When ZnIn [Pm-3m, No. 221] is calculated with PBEsol, the density of electronic states g(E) within roughly 0.2 eV on either side of the Fermi level is 0.403 states/eV per atom, the Fermi-surface average of vF is 15.48 10⁵ m/s, the elastic tensor component C11 is 49.28 GPa, the elastic tensor component C12 is 55.59 GPa and the elastic tensor component C44 is 3.62 GPa.